Computed values

monoclinic Br2Ca3EuP2 [#6] by PBEsol => maximum local spin moment 6.571 μ_B, mixing energy relative to Eu2PBr and Ca2PBr in the R-3m structure 10.10 meV atom⁻¹
Ba2Cu3Se2O2 [I4/mmm], (100) surface, 4.0 Å film by HSE06 (remark: doubtful: it includes the strain energy of another functional's geometry) => surface energy per unit area 0.60 J m-2
trigonal Ag2LiPt9 [#164] by r²SCAN => ΔE_f -0.14 eV/atom
monoclinic Pt17Si9Zn [#8] by PBEsol => DOS near E_F (about ±0.4 eV) 0.138 states/eV per atom
SrSnO3 [Cmcm], Bi substituting for Sn, 1 in 6 by PBEsol+D3(BJ) (remark: doubtful: the moment doesn't fit the electron count, so bands are partly filled on this k-mesh) => theoretical max. energy gap near E_F 1.122 eV, theoretical ε(lowest unoccupied) − ε(highest occupied) 0.000 eV; vs experiment: undoped SrSnO3 (Pnma): band gap 4.0 eV (approximate value)
tetragonal YbNi2B2C (ytterbium nickel borocarbide) [#139] by OFR2 => DOS near E_F (about ±0.4 eV) 0.232 states/eV per atom
V3PdN [R-3m], S substituting for N, 1 in 7 by HSE06 (remark: doubtful: the cells may differ in a second way, such as a distortion that only some of them made, so their differences needn't come from the stated change) => DOS near E_F (about ±0.4 eV) 0.514 states/eV per atom
Ba2CoB2O6 [C2/m], (100) surface, 12.5 Å film by r2SCAN+rVV10 (remark: not the ground state) => electron affinity (EA) 1.89 eV